When Cu substituting for Cd (site 3 of 3) in CdHgTe2 (P3m1) (1 in 9) is calculated with mBEEF (remark: doubtful: it includes the strain energy of another functional's geometry), the substitution energy is 1.22 eV. We ran r2SCAN meta-GGA on Zr6N5O (C2/m) and found that its volumetric mass density is 7.250 g/cm³, its ⟨dNN⟩ is 2.251 angstrom, its cell parameter a is 5.622 angstrom, its lattice constant b is 9.748 angstrom, its length of lattice vector c is 5.616 angstrom and its ∠(a, c) of the conventional cell is 109.5 degrees. When zinc incorporated on the gallium sublattice in chromium gallium germanide Cr6GaGe (Pm-3) (sublattice concentration 1/4) is calculated with HSE06 hybrid DFT (remark: doubtful: it includes the strain energy of another functional's geometry), the substitution energy is 1.03 eV. When K6AsBi (11-20) (P-6m2) (14.9 Å thick layer) is calculated with HISS, the calculated lowest direct bandgap is 0.380 eV.